compound	space group	case	functional	remark	result
Nb3Hf2SiCN3	Imm2	-	DFT-PBEsol	-	D(E) averaged from about 0.2 eV below to about 0.2 eV above EF 0.471 states/eV per atom
Ni2CoFe	Pmmm	(001) biaxial strain, ε = -2%	DFT-PBEsol	-	D(E) averaged from about 0.2 eV below to about 0.2 eV above EF 0.868 states/eV per atom; average band velocity magnitude at EF 2.750 10⁵ m/s; spin polarization near the Fermi level -64.47 %; maximum site-projected spin moment 2.580 μ_B; strain energy per atom 13.88 meV/atom; half-trace of the in-plane stress tensor (compression negative) -10.38 GPa
Cd2Ge2SSeTe2	Pmm2	-	DFT-PBEsol	-	D(E) averaged from about 0.2 eV below to about 0.2 eV above EF 0.036 states/eV per atom
Ni3Pd	P4/mmm	-1.2% uniaxial strain parallel to [110]	DFT-PBE	-	D(E) averaged from about 0.2 eV below to about 0.2 eV above EF 1.713 states/eV per atom; spin polarization near the Fermi level -78.14 %; maximum site-projected spin moment 0.751 μ_B; strain energy per atom 0.801 meV/atom; uniaxial stress (tension positive) -1.761 GPa
CsCl-type PdTi	-	-	DFT-r2SCAN	-	D(E) averaged from about 0.2 eV below to about 0.2 eV above EF 1.408 states/eV per atom; average band velocity magnitude at EF 3.808 10⁵ m/s
TiMoN2	Pmm2	+2% biaxial strain in the (100) plane	DFT-r2SCAN	doubtful	D(E) averaged from about 0.2 eV below to about 0.2 eV above EF 0.063 states/eV per atom
MoPdTe4	P2/m	-	r²SCAN+rVV10	-	D(E) averaged from about 0.2 eV below to about 0.2 eV above EF 0.692 states/eV per atom
ordered Si0.5Ge0.5	I-4m2	-	DFT-r2SCAN	-	D(E) averaged from about 0.2 eV below to about 0.2 eV above EF 0.339 states/eV per atom; average band velocity magnitude at EF 13.73 10⁵ m/s
SnMgSTe	P4/mmm	under 1.5 GPa	DFT-PBEsol	-	D(E) averaged from about 0.2 eV below to about 0.2 eV above EF 0.101 states/eV per atom
Ti3PtSi4	Pm	-	DFT-r2SCAN	-	D(E) averaged from about 0.2 eV below to about 0.2 eV above EF 0.571 states/eV per atom
ZrCaP2	R-3m	-	DFT-PBE	-	D(E) averaged from about 0.2 eV below to about 0.2 eV above EF 0.151 states/eV per atom; average band velocity magnitude at EF 5.668 10⁵ m/s
Ge8SiC	Imm2	sheared by +3.38% between the [100] and [010] axes	r²SCAN+rVV10	doubtful	D(E) averaged from about 0.2 eV below to about 0.2 eV above EF 0.055 states/eV per atom